First-principles data

Q: What does LAK on r2SCAN geometries give for an O atom (bonded to 2 In and 1 Ga; 3.48 Å from the defect) at interstitial H (charge -1; as a hydroxyl; nearest metals Ga at 2.5 Å, In at 2.6 Å, In at 2.9 Å, Ga at 2.9 Å and In at 3.0 Å) in reduced-density amorphous InGaZnO<sub>4</sub> (ρ = 5.24 g cm⁻³) (remark: such values missed their lab check; a learned potential made the glass; metals trap two of the electrons, and in HSE06 such forms are almost never as stable as charge +1; includes a lasting rearrangement of the glass)?
A: The quadrupole coupling C_Q of ¹⁷O is 4.99 MHz.